| Formula | Space group | experimental value | Functional | E_f [eV per atom] |
|---|---|---|---|---|
| Au1 Cl6 Ga1 Rb2 | Fm-3m | - | HSEsol | -1.34 |
| Ge2 K1 Ru2 | I4/mmm | - | r2SCAN meta-GGA | -0.13 |
| KZnInAs2 | I-4m2 | - | HSEsol | -0.41 |
| Hf2 O11 Sr2 Ta2 | P21/c | - | HSE06 hybrid DFT | -3.30 |
| magnesium silicon arsenide | Pmc21 | - | r2SCAN meta-GGA | -0.37 |
| CsBaBr3 | R3c | - | HSEsol | -2.22 |
| As2 Ca1 Ir2 | I4/mmm | - | r2SCAN meta-GGA | -0.63 |
| barium iodide | Fm-3m | BaI2 (Pnma): formation enthalpy -602 kJ/mol (298 K) | r²SCAN+rVV10 | -2.06 |
| Br7 N1 P2 | C2/m | - | r²SCAN+rVV10 | -0.34 |
| hexagonal BaVSe3 | P63/mmc | - | DFT (PBE) | -1.22 |
| H5 Ru1 Sr2 | P4/mmm | - | r2SCAN meta-GGA | -0.56 |
| Cs3 Mn2 O6 | R3m | - | r²SCAN+U | -1.72 |
| Ca7 N10 | C2/m | - | r2SCAN meta-GGA | -0.70 |
| Sr2BiUTe2 | C2/m | - | DFT (PBE) | -1.02 |
| BaCaSi2N4 | P21 | - | r2SCAN meta-GGA | -1.34 |
| As1 Cl5 Mg1 Mn3 | P21/m | - | r²SCAN+U+rVV10 | -1.40 |